First-principles data

| crystal | symmetry | system | method | remark | E_form [eV] |
|---|---|---|---|---|---|
| SnW2MoS8 | P3m1 | neutral S vacancy (site 6 of 8), 36-atom cell, from the pure elements | PBE+D3(BJ) | - | 3.5 |
| LaCu₂Ge₂ | No. 139 | point defect V_Ge⁰, 25-atom cell, from the pure elements | DFT-LDA | doubtful: it includes the strain energy of another functional's geometry | 2.5 |
| ordered KCl₀.₆Br₀.₄ | No. 12 | point defect Br_Cl⁰ (site 2 of 2), 30-atom cell, from the pure elements | PET-OMat-S (machine-learned potential) | - | 0.5 |
| NbS₂ | - | point defect S_Nb⁰ in a sheet, 36-atom cell, S-rich | SevenNet-l3i5 (machine-learned potential) | - | 1.8 |
| ordered Sc₀.₅In₀.₂₅Ga₀.₂₅N | No. 166 | point defect V_Sc⁰, 32-atom cell, from the pure elements | PET-OMat-S (machine-learned potential) | - | 8.2 |
| ZrPtSi₂ | No. 31 | point defect V_Si⁰ (next to 4 Pt, 3 Si and 3 Zr), 32-atom cell, from the pure elements | DFT (PBEsol) | - | 0.3 |
| BiScSeTe₂ | - | point defect Se_Te⁰ (next to 2 Bi and 1 Sc) in a sheet, 20-atom cell, from the pure elements | PET-OMAD-S (machine-learned potential) | - | -0.4 |
| ordered Ge₀.₅₆₂₅Si₀.₄₃₇₅ | No. 6 | point defect V_Ge⁰ (site 8 of 9), 32-atom cell, Ge-rich | DFT (PBE) | doubtful: it includes the strain energy of another functional's geometry | 2.1 |
| wurtzite CdTe | No. 186 | point defect V_Cd⁰, 36-atom cell, Cd-rich | DFT (PBE) | doubtful: it includes the strain energy of another functional's geometry | 2.3 |
| antiperovskite Sc₃SnC | - | point defect Scᵢ⁰, 35-atom cell, from the pure elements | SevenNet-l3i5 (machine-learned potential) | - | 2.9 |
| TaSi3C4 | Cm | neutral Si vacancy (site 1 of 3), 24-atom cell, from the pure elements | PET-OMAD-S (machine-learned potential) | - | 2.4 |
| ordered Mg₀.₂₅Zn₀.₇₅O | No. 6 | point defect Oᵢ⁰, 32-atom cell, from the pure elements | MACE-MPA-0 (machine-learned potential) | - | 1.2 |
| ordered Cd₀.₆Hg₀.₂Zn₀.₂Se | No. 8 | point defect V_Zn⁰, 40-atom cell, from the pure elements | DFT-LDA | doubtful: it includes the strain energy of another functional's geometry | 3.3 |
| Ge3SiO8 | C2/m | neutral Ge-on-Si antisite, 48-atom cell, from the pure elements | PBE+D3(BJ) | doubtful: it includes the strain energy of another functional's geometry | 3.6 |
| ordered Ga₀.₅Al₀.₅P₀.₅Sb₀.₅ | No. 8 | point defect P_Sb⁰, under -1.5% of biaxial strain in the (10-10) plane (on the ordered crystal's own axes), 36-atom cell, from the pure elements | r2SCAN meta-GGA | - | -1.0 |
| GaB₂As₃ | No. 8 | point defect V_B⁰, 30-atom cell, from the pure elements | DFT (PBE) | - | 1.4 |
| LiLa₄CuO₈ | No. 65 | point defect V_O⁰ (next to 1 Cu and 1 Li), 28-atom cell, from the pure elements | SevenNet-0 (machine-learned potential) | - | 2.1 |
| Al₃BN₄ | No. 111 | point defect V_Al⁰ (site 2 of 2), under +2.4% of biaxial strain in the (001) plane, 32-atom cell, from the pure elements | PET-OMat-S (machine-learned potential) | - | 7.7 |
| Ba2NbSnO6 | P4/mmm | neutral O vacancy (next to 2 Sn), 30-atom cell, from the pure elements | MACE-MPA-0 (machine-learned potential) | - | 3.6 |
| InGa5P2As4 | Pm | neutral As vacancy (site 1 of 4), 24-atom cell, from the pure elements | PBEsol+D3(BJ) | - | 2.6 |
| CrSi₂ | No. 139 | point defect Hᵢ⁰, 27-atom cell, Cr-rich | DFT (PBE) | - | 1.3 |
| Pb₂F₂ClBr | No. 99 | point defect Pb_Br⁰, 24-atom cell, from the pure elements | SevenNet-l3i5 (machine-learned potential) | - | 3.7 |
| RbNiCl₃ | No. 194 | point defect V_Ni⁰, 30-atom cell, from the pure elements | DFT (PBE) | - | 1.8 |
| 6H-Ba₃CaRu₂O₉ | - | point defect V_Ru⁰, 30-atom cell, from the pure elements | DFT (PBEsol) | doubtful: the cell isn't fully relaxed | 7.7 |
| CoNi₂Si₆ | No. 164 | point defect Si_Ni⁰, 36-atom cell, from the pure elements | MACE-MPA-0 (machine-learned potential) | - | 2.9 |
| hexagonal GaP | - | point defect Liᵢ⁰, 36-atom cell, Ga-rich | PBE+D3 | doubtful: it includes the strain energy of another functional's geometry | 0.4 |
| Ba2BiTaO6 | R-3 | neutral Ta vacancy, 40-atom cell, from the pure elements | DFT (PBE) | doubtful | 11.3 |
| ordered SnMoS₀.₅Se₃.₅ | No. 156 | point defect V_Se⁰ (site 2 of 7), 36-atom cell, from the pure elements | PET-OMat-S (machine-learned potential) | doubtful: it includes the strain energy of another functional's geometry | 2.5 |
| InAl5PAs5 | Cm | neutral In-on-Al antisite (site 3 of 5), 36-atom cell, from the pure elements | AM05 | doubtful: it includes the strain energy of another functional's geometry | 0.5 |
| BaPd2As2 | P2/m | neutral Pd vacancy, 30-atom cell, from the pure elements | DFT (PBE) | doubtful: it includes the strain energy of another functional's geometry | 0.6 |
| ScGa₂Al₃N₆ | No. 8 | point defect V_Ga⁰ (site 1 of 2), 36-atom cell, from the pure elements | DFT (PBE) | doubtful: it includes the strain energy of another functional's geometry | 7.0 |
| CsCl-type LiHg | No. 221 | point defect Hᵢ⁰, 32-atom cell, Li-rich | RPBE | doubtful: it includes the strain energy of another functional's geometry | 0.9 |